Simulation summary

compound, symmetry, system, method, remark, axial ⁹¹Zr hyperfine coupling b (A∥ = a + 2b) [MHz]
monoclinic zirconium dioxide, -, "Ge-Hf pair (Ge(Zr)–Hf(Zr)), charge +1, spin 1/2, about C1 symmetry, nucleus: Zr with 7 O at 2.03 to 2.22 Å, 2.22 Å from the atom with the most spin", PBEsol on HSE06 geometries, the isotropic part lacks core polarization, -0.55
ordered Hf0.5Zr0.5O2, Pc, "F-Y pair (F(O)–Y(Zr)), polar orthorhombic phase, Hf and Zr in alternate (001) planes, charge +1, spin 1/2, on the O site with 1 Hf and 2 Zr at a mean 2.11 Å, about C1 symmetry, nucleus: Zr with 7 O at 1.99 to 2.27 Å, 3.11 Å from the atom with the most spin", HSE06, "a lower, rearranged state exists; the isotropic part lacks core polarization", -0.28